Calculated properties

When a sheet of Sb2SeTe2 (space group P21/m) (1 layer) is calculated with r2SCAN+D3(BJ)+SOC (remark: doubtful: it includes the strain energy of another functional's geometry), the ΔE_f is -0.09 eV per atom.

We ran r²SCAN on BeCdHgTe₃(010) (space group Cm) (film thickness 8.7 Å) and found that its theoretical minimum direct energy gap is 1.764 eV.

When a substitutional Mn impurity at the Cu site in tetra-auricupride (AuCu) (1/16 substitution) is calculated with DFT-LDA, the DOS within ~0.4 eV of E_F is 0.303 states/eV per atom, the spin polarization near the Fermi level is -9.90 %, the total spin magnetic moment of the cell is 4.245 μB and the largest on-site spin moment is 3.841 μB.

When RbNbAsO₅Cl(100) (space group P4/nmm) (film thickness 13.4 Å) is calculated with HSE03, the E_vac − E_CBM is 3.76 eV.

We ran r²SCAN on La₂Ni₄GeP₃ (space group Cmm2) and found that its lattice constant a is 5.705 angstrom, its b-axis length is 5.708 angstrom and its c is 9.779 angstrom.

When a neutral C vacancy in Hf2Nb2CN3 (space group P4/mmm) (32-atom cell, from the pure elements) is calculated with GGA-PBEsol (remark: doubtful), the ΔE_f is 0.27 eV.

When CoSb₂F₁₂ (space group P1̄) is calculated with GAM, the largest on-site spin moment is 2.730 μB.

We ran HSE12s on a neutral Ti-site vacancy (site 1 of 2) in Ti₆CO₂ (space group Pnnm) (supercell of 36 atoms) and found that its DOS within ~0.4 eV of E_F is 0.481 states/eV per atom.

When Ta₆PdPt (space group Pm3̄) is calculated with SCAN, the ΔE_f is -0.40 eV per atom.

We ran PBEsol+SOC on a substitutional Ni impurity at the Zn site in stannite-type Cu₂ZnGeS₄ (1/4 substitution) (remark: doubtful: the moment doesn't fit the electron count, so bands are partly filled on this k-mesh) and found that its total spin magnetic moment of the cell is 1.268 μB, its largest on-site spin moment is 0.724 μB and its maximum absolute site-resolved orbital moment m_orb is 0.152 μB.

We ran DFT-LDA on Ir₂CoAl(112̄0) (space group P3m1) (film thickness 5.4 Å) and found that its WF is 4.66 eV.

When a substitutional N impurity at the O site (site 3 of 3) in monoclinic double perovskite MgLa₂HfO₆ (dopant: N, 8.33%) is calculated with HSE, the lattice constant a is 5.650 angstrom, the b-axis length is 5.761 angstrom, the c is 9.905 angstrom, the average distance from the dopant site to its 4 nearest neighbors is 2.340 angstrom and the volumetric strain based on volume per atom is 1.186 %.

We ran HSE on the (010) surface of BaSnS3 (space group Pnma) (5.9 Å film) and found that its average nearest-neighbour interatomic distance is 2.523 angstrom, its extent of the slab's atomic coordinates along the surface normal is 6.363 angstrom and its minimum distance between any two atoms is 2.321 angstrom.

When a substitutional Al impurity at the Mn site in FrMnCl₃ (space group P6₃/mmc) (1/6 substitution) is calculated with r²SCAN, the ΔE_sub is 1.14 eV.

When CsLiHgF₆ (space group P312) is calculated with PET-MAD-S 1.6 (machine-learned potential), the ΔE_f is -1.96 eV per atom.

We ran GGA-PBEsol on Cr₃Fe₂Al₆ (space group Immm) and found that its DOS within ~0.4 eV of E_F is 0.535 states/eV per atom, its spin polarization near the Fermi level is -22.28 % and its largest on-site spin moment is 2.805 μB.